First-principles data

Compound	Symmetry	System	Theory	Remark	Result
tetragonal Mg₂SnSiN₄	#121	-4.5% uniaxial strain along [100], other dimensions held	r²SCANh	-	theoretical smallest direct gap 3.387 eV
rhombohedral Sc₂Au₃In₂	#166	-	r²SCAN+SOC	-	formation energy -0.63 eV per atom
tetragonal NaGaSnO₄	#82	-	MACE-MPA-0 (machine-learned potential)	-	bulk modulus 43 GPa
orthorhombic AlBNSb	#25	-	HSE	-	lowest optical phonon at the zone centre (negative if imaginary) 137.1 cm⁻¹
cubic TiCo₃B	#221	on the lattice of ZrCo3B	LDA	-	density of states within about 0.2 eV of the Fermi level 0.338 states/eV per atom; largest spin moment on one atom 0.000 μB
tetragonal NbRhCo₂	#123	-	LDA	-	density of states within about 0.2 eV of the Fermi level 0.928 states/eV per atom; mean Fermi velocity 3.032 10⁵ m/s; Drude plasma energy (mean over directions) 4.831 eV; Drude plasma energy (in the basal plane) 4.754 eV; Drude plasma energy (along c) 4.981 eV; resistivity times mean free path, ρλ (mean over directions) 8.792 10⁻¹⁶ Ω m²
monoclinic RbKN₂F	#12	-	optPBE-vdW	-	theoretical band gap 0.00 eV
cubic RhSi₂	#225	-	r²SCAN	-	bulk modulus 173 GPa
BaIrTe	P-6m2	-	optB86b-vdW	-	formation energy -0.67 eV per atom
tetragonal Sr₂ZnO₂Cl₂	#139	-	GGA-PBEsol	-	elastic constant C13 31.76 GPa; elastic constant C33 75.16 GPa; elastic constant C44 28.45 GPa; Poisson's ratio (Hill average) 0.271; longitudinal speed of sound in a polycrystal 4.910 km/s; transverse speed of sound in a polycrystal 2.753 km/s
Hg3In3As2PSe3	Cm	-	r²SCAN	-	mean distance from As to its 4 nearest neighbours 2.621 Å; mean distance from P to its 4 nearest neighbours 2.542 Å
gamma′-Co₄N	-	-	PBEsol+DMFT	-	largest lasting moment of a d shell in the paramagnet 1.724 μB; largest instantaneous moment of a d shell 1.915 μB
tetragonal Sr₃Sc₂O₆	#139	+2.4% biaxial strain in the (001) plane, other dimensions held	HSE06+BSE	-	binding energy of the lowest direct exciton 0.729 eV; refractive index at 589 nm with excitons 1.977
triclinic Ge₃Se₄O₂	#1	-	GGA-PBEsol	-	static dielectric constant 13.8
monoclinic V₂WO₈	#8	-	r²SCAN	doubtful: two programs disagree under PBEsol	lattice constant c 4.107 Å
monoclinic Ba₂Ag₅BiSe₃S₃	#8	-	BEEF-vdW	-	volume 26.2 Å³ per atom
orthorhombic PbHgSn₂Se₄	#47	-	r²SCAN	-	formation energy -0.40 eV per atom
orthorhombic Zr₂VGaN	#36	-	GGA-PBEsol	-	bulk modulus 160 GPa
cubic HfFe₄Pd	#216	+2.25% shear strain between [110] and [001]	r²SCAN+rVV10	-	density of states within about 0.2 eV of the Fermi level 0.729 states/eV per atom; spin polarisation near the Fermi level -66.89 %; largest spin moment on one atom 2.641 μB; energy relative to the unstrained cell 2.036 meV/atom; shear stress 2.181 GPa
Pt3Au2	P-3m1	-	HISS	-	density of states within about 0.2 eV of the Fermi level 0.615 states/eV per atom
Ga7P2As5	R3m	-	GGA-PBEsol	-	transverse speed of sound in a polycrystal 3.025 km/s; elastic Debye temperature 357.1 K
monoclinic Ag₃NbS₂TeSe	#8	-	PET-OMat-S (machine-learned potential)	-	bulk modulus 22 GPa
BaCdO2	P3121	-	rSCAN	doubtful: it includes the strain energy of another functional's geometry	formation energy -2.01 eV per atom
orthorhombic In₃AlSb₃As	#25	-	r²SCAN	-	density 5.293 g/cm³; mean distance to the nearest neighbour 2.716 Å; lattice constant a 4.474 Å; lattice constant b 4.496 Å; lattice constant c 12.66 Å; mean distance from the Sb site to its 4 nearest neighbours 2.787 Å
rhombohedral InGaAl₃As₅	#160	-	GFN1-xTB (tight binding)	without LO-TO splitting	highest zone-center phonon 360 cm⁻¹
NaLiHfF6	P312	-	r²SCAN	doubtful	electron effective mass 4.89 electron masses
monoclinic NbSn₃Se₈	#10	-	rVV10	-	formation energy -0.40 eV per atom
rhombohedral CaNi₄O₈	#166	-1.5% uniaxial strain along [0001]	PBEsol+SOC	-	magnetic moment 0.14 μB per atom
tetragonal ScPd₅S	#123	-	HSE	doubtful: the average over energy may be far from the value at the Fermi level itself, and can even change the other way	density of states within about 0.2 eV of the Fermi level 0.345 states/eV per atom
tetragonal LaAuO	#129	-	r²SCAN	doubtful	electron effective mass 0.32 electron masses
trigonal InGaAsSb	#156	-	PET-MAD-S 1.6 (machine-learned potential)	-	mean lattice thermal conductivity at 300 K 9.817 W/(m K); lattice thermal conductivity across the c axis at 300 K 10.30 W/(m K); lattice thermal conductivity along the c axis at 300 K 8.847 W/(m K); mean lattice thermal conductivity at 300 K with a single isotope of each element 9.889 W/(m K)
trigonal Cu₂ThSb₂	#164	-	HSE	-	theoretical band gap 0.00 eV